Computed values

r2SCAN with spin-orbit coupling predicts that IrLa2Si (space group I4_1md) has a r2SCAN mean spin splitting at E_F of 80 meV.

r2SCAN+rVV10 predicts that FeLiCl3 (space group Amm2) has a cell volume per atom of 19.7 Å^3/atom.